First-principles data

1. splitting of surface-bound WOF4 into adsorbed WF4 and one oxygen adatom on the silicon-terminated (112) face of tetragonal WSi2 precovered with 18.5 tungsten atoms per square nanometer, A = 1.24 nm²: harmonic transition-state theory on rev-vdW-DF2 (remark: this method missed its lab check on clean surfaces' barriers; the barrier may be too high, as the path starts above the reactants' lowest state; the surface itself rearranges; the layer is metastable; may be too fast, as any rise to the separated fragments isn't counted; further bonds break past the saddle) log10 of the reaction probability per gas-surface collision at 300 °C 0.0
2. ferroelectric orthorhombic (Pca2_1) Hf0.5Zr0.5O2(111) sandwiched between short-circuited Ir(111) electrodes, 6 cation planes thick, ordered alloy, fcc Ir strained to fit the film, abrupt single-domain model, polarization counted from cubic fluorite, with 1 O added for each outermost cation at its top interface, polarized away from the top interface: r²SCAN+rVV10 (remark: not checked against measurements) bulk-normalized out-of-plane polarization at the film's midplane 61 %
3. unsupported (10-10) film of hexagonal (P-3m1) La2O3, 5 cation layers thick, clean slab, indexed to a 3.9 × 3.9 × 6.1 Å bulk cell: r²SCAN+rVV10 (remark: not checked against measurements) average bond length d_avg of O coordinated to 2 metal atoms at the surface with higher E_vac 2.22 Å, mean Bader charge qB of oxygen with 2 cation neighbours at the face where the vacuum level is higher -1.35 e, average bond length d_avg of O coordinated to 4 metal atoms at the surface with higher E_vac 2.47 Å, mean Bader charge qB of oxygen with 4 cation neighbours at the face where the vacuum level is higher -1.39 e
4. clean NiAl(110) surface, ordered monolayer of the thiol C11H22S (R-SH → RS* + ½ H2, R = undec-10-enyl), 4.33 × 10¹⁴ molecules/cm², 1 per cell: optB88-vdW on rev-vdW-DF2 geometries (remark: not checked against measurements; noisy by about 0.05 eV) substrate workfunction (WF) before SAM deposition 4.92 eV